## Al5Si in Cm
r²SCAN results
real part of the relative permittivity at 633 nm: -65
dielectric loss factor ε″ at 633 nm wavelength: 21

## MnV4Se8 in F-43m
r²SCAN results
me*: 13.00 m0